Al substituting for Si next to As substituting for Si in quartz (SiO2) (P3221, no. 154) (charge +1, spin 1/2, about C1 symmetry, nucleus: O with 1 Si at 1.61 Å and 1 Al at 1.70 Å, 2.72 Å from the atom with the most spin) was studied in DFT-HSE06 (remark: HSE06, which gave the structure, may spread the hole too far), where its isotropic ¹⁷O hyperfine coupling a equals -14.0 MHz, its axial ¹⁷O hyperfine coupling b (A∥ = a + 2b) equals -18.4 MHz, its quadrupole coupling eQVzz/h of ¹⁷O equals -3.22 MHz, its field-gradient asymmetry η equals 0.67, its net spin on the atom (in its Voronoi cell) equals 0.109 electrons and its net s spin on the atom (in its PAW sphere) equals 0.003 electrons.
A native O interstitial in monoclinic HfO2 (P21/c, no. 14) (charge +1, spin 1/2, about C1 symmetry, nucleus: O with 1 O at 1.38 Å and 3 Hf at 2.17 to 2.34 Å, 1.38 Å from the atom with the most spin) was studied in PBEsol on HSE06 geometries, where its isotropic ¹⁷O hyperfine coupling a equals -9.31 MHz, its axial ¹⁷O hyperfine coupling b (A∥ = a + 2b) equals -27.2 MHz, its quadrupole coupling eQVzz/h of ¹⁷O equals -14.4 MHz and its net spin on the atom (in its Voronoi cell) equals 0.146 electrons.
Within DD-PBE0 on HSE06 geometries, Si on Al's site next to a vacancy of Al in α-Al2O3 (R-3c) (charge -1, spin 1/2, about C1 symmetry, nucleus: O with 3 Al at 1.87 to 1.99 Å, with the most spin) is found to have an isotropic ¹⁷O hyperfine coupling a of -60.2 MHz, an axial ¹⁷O hyperfine coupling b (A∥ = a + 2b) of -130 MHz, a quadrupole coupling eQVzz/h of ¹⁷O of -13.9 MHz and a net spin on the atom (in its Voronoi cell) of 0.845 electrons.